Computed values

PBE predicts that TiSi3O8 (C222) (remark: doubtful: it includes the strain energy of another functional's geometry) has an energy of mixing from TiO2 and SiO2 in the I41/amd structure of 47.07 meV/atom.